Simulation summary

- Er2ScInO [P4/mmm]: SevenNet-l3i5 (machine-learned potential) shear modulus (Hill average) 38.34 GPa, Young's modulus (Hill average) 102.7 GPa, elastic constant C11 146.6 GPa, elastic constant C12 73.43 GPa, elastic constant C13 91.51 GPa, elastic constant C33 161.2 GPa